According to optB88-vdW//rev-vdW-DF2, the reaction CH2OH* → CH2* + OH* on Mo(321) (remark: the same calculation in rev-vdW-DF2 missed its lab check) has an activation barrier from the adsorbed reactant of 0.22 eV.

According to r2SCAN, selenium impurity at the CSL Σ5 (210)[001] symmetric tilt boundary in fcc copper (1 solute atom per 0.86 nm²) (remark: not checked against measurements) has a free-surface segregation energy from a substitutional site in bulk Cu (negative if bound) (solute left where the cleavage finds it) of -2.58 eV.

According to PBEsol + Boltzmann transport with electron-phonon scattering, tetragonal Ag2Sc (space group No. 139) (remark: the same calculation in r2SCAN missed its lab check on Hall coefficients for a constant mean free path) has an ordinary weak-field Hall coefficient at 295 K (negative if electron-like) (field along a) of -2.28 ×10⁻¹⁰ m³/C, an ordinary weak-field Hall coefficient at 295 K (negative if electron-like) (field along c) of 1.68 ×10⁻¹⁰ m³/C, an ordinary weak-field Hall coefficient at 295 K (negative if electron-like) (averaged over directions) of -0.962 ×10⁻¹⁰ m³/C and a phonon-limited Hall mobility at 295 K (from the means over directions) of 11 cm²/(V s).

At the r2SCAN with semicore states level, an O atom (bonded to 2 In and 1 Ga at 1.84 to 2.10 Å) in amorphous InGaZnO4 of low density (4.75 g/cm³) (defect-free, quenched sample 8) (remark: such values missed their lab check; a learned potential made the glass) shows a quadrupole coupling C_Q of ¹⁷O of 4.08 MHz.